DFT results

HSE06 (partly with r2SCAN force constants) + T-matrix and Boltzmann transport gives a vacant O lattice site in monoclinic hafnium(IV) oxide (3-fold O site, neutral charge state, orientationally averaged) (remark: the same calculation in r2SCAN missed its lab check; the host's anharmonic force constants fit less well than usual; a lower structure may have been missed; this charge state may not be the stable one) a κ$_{lat}$(300 K) at a defect concentration of 1×10¹⁷ cm⁻³ of 13.1 W m⁻¹ K⁻¹, a lattice thermal conductivity at 300 K for a defect concentration of 1 × 10¹⁸ cm⁻³ of 13.0 W m⁻¹ K⁻¹, a k$_L$ (300 K, defect conc. 1e19 cm⁻³) of 12.9 W m⁻¹ K⁻¹, a lattice thermal conductivity κ$_L$ (300 K, 1e20 defects/cm³) of 11.5 W m⁻¹ K⁻¹ and a 300 K lattice thermal conductivity at a defect density of 1E21 cm-3 of 7.42 W m⁻¹ K⁻¹.

r2SCAN+rVV10 predicts that the etch step *InF2 + HCl(g) → *InF2-Cl + H (on 1 O) (HCl splitting its H-Cl bond) on fluorine-modified bixbyite In$_2$O$_3$(111) with bridging fluorine at an areal density of 3.4 atoms/nm² (computational cell spanning 1.78 nm² in the surface plane) (remark: not checked against measurements) has a relative energy of the product (separated reactants = 0) of -1.40 eV.

r2SCAN+rVV10 gives the (011) crystal face of the non-centrosymmetric orthorhombic Pca2_1 polymorph of ZrO$_2$ (polar axis c, with water at a chemical potential of -1.5 eV from a free molecule's energy at 0 K, lowest termination found, mean of both sides, with H⁺ taken off on the polarization's positive face and H⁺ added on its negative one) (remark: this method missed its lab check) a surface energy of 1.62 J/m².

DFT-HSE06 predicts that the point defect $\mathrm{Ga_{C}}$ in cubic diamond (carbon) (remark: a charge may not be stable; not checked against measurements) has a most positive stable charge of 1 e.

DFT-HSE06 gives the point defect $\mathrm{In_{Ti}}$ in cubic perovskite strontium titanium trioxide (remark: this charge state isn't settled) a nearest-neighbour In–O distance, charge state 0 of 2.07 Å, an off-centre displacement of the In atom at charge 0 of 0.04 Å, a nearest-neighbour In–O distance, charge state -1 of 2.08 Å and an off-centre displacement of the In atom at charge -1 of 0.00 Å.

RPBE//r2SCAN+rVV10 gives the reaction Zn* + 2 HCl(g) + 2 PMe3(g) → Zn vacancy holding 2 H + ZnCl2(PMe3)2(g) at a top Zn atom (originally bonded to 3 O) on clean (10-10) facet of wurtzite-structure ZnO (simulation cell with a 1.34 nm² cross-section parallel to the surface) (remark: not checked against measurements) an overall ΔE per removed atom of -2.85 eV.

LAK on r2SCAN geometries gives a Ga atom (bonded to 4 O; 2.79 Å from the defect) at an O vacancy holding two H (charge 0; as two H on metals; the missing O was bonded to 3 In and 1 Zn; nearest metals Zn at 1.9 Å, In at 2.2 Å, In at 2.2 Å, In at 2.3 Å and Ga at 3.1 Å) in amorphous InGaZnO$_4$ quenched at 3 K/ps (remark: such values missed their lab check; a learned potential made the glass) a ⁷¹Ga quadrupolar coupling constant C_Q of 14.9 MHz.

rev-vdW-DF2//r2SCAN+rVV10 predicts that the reaction Zr(CH3)2* + F* + Al(CH3)3(g) → Zr(CH3)3* + AlF(CH3)2(g) at the added Zr atom (originally bonded to 6 F) on β-ZrF$_4$(100) + 1 ZrF$_4$ unit (simulation cell with a 1.54 nm² cross-section parallel to the surface) (remark: not checked against measurements) has a reaction energy of ligand uptake of 0.37 eV.